First-principles data

At the GGA-PBEsol level, CdHgBe2S4 (space group P3m1) shows a volume of 19.2 Å³/atom.
At the GGA-PBE level, SnSi5C4Ge2 (space group P3m1) (-1.2% uniaxial strain along [1-100]) shows a volume of 14.5 Å³/atom.
According to MEAM (force field), Fe3Co2Mn (space group P-3m1) has a volume of 11.7 Å³/atom.
According to GGA-PBE, YLuTa₂O₈ (space group C2, monoclinic) has a volume of 12.4 Å³/atom.